Simulation summary

wurtzite gallium nitride, Vac(Ga)–Vac(N) center, charge -1, spin 1/2, about C1 symmetry, nucleus: N with 4 Ga at 1.94 to 1.96 Å, 2.97 Å from the atom with the most spin by r2SCAN on HSE06 geometries -> ¹⁴N nuclear quadrupole coupling constant 0.06 MHz, ∫(ρ↑ − ρ↓) dV over the atom's Voronoi cell 0.038 electrons
sinoite (disilicon dinitride oxide), P(Si) center, charge -2, spin 1/2, about C1 symmetry, nucleus: N with 2 Si at 1.63 Å, 2.68 Å from the atom with the most spin by r2SCAN on HSE06 geometries (remark: this charge is never the stable one) -> ¹⁴N nuclear quadrupole coupling constant 0.96 MHz, ∫(ρ↑ − ρ↓) dV over the atom's Voronoi cell 0.087 electrons
beta-silicon nitride, Y(Si) center, charge +1, spin 1, about Cs symmetry, nucleus: N with 3 Si at 1.73 to 1.75 Å, 2.59 Å from the atom with the most spin by r2SCAN on HSE06 geometries -> ¹⁴N nuclear quadrupole coupling constant -1.68 MHz, ∫(ρ↑ − ρ↓) dV over the atom's Voronoi cell 0.117 electrons
wurtzite AlN in P63mc, Si on N's site, charge +1, spin 1, about Cs symmetry, nucleus: N with 4 Al at 1.86 to 1.89 Å, 3.05 Å from the atom with the most spin by PBEsol on HSE06 geometries (remark: the sign means little, as η is near 1) -> ¹⁴N nuclear quadrupole coupling constant 0.41 MHz
c-boron nitride, O(N) center, charge 0, spin 1/2, about Td symmetry, nucleus: N with 4 B at 1.56 to 1.57 Å, 4.6 Å from the atom with the most spin, mean of 8 alike by r2SCAN on HSE06 geometries (remark: this charge is never the stable one; may not be the lowest state of this charge; not fully relaxed; the cell is far too small for this state) -> ¹⁴N nuclear quadrupole coupling constant 0.02 MHz, ∫(ρ↑ − ρ↓) dV over the atom's Voronoi cell 0.003 electrons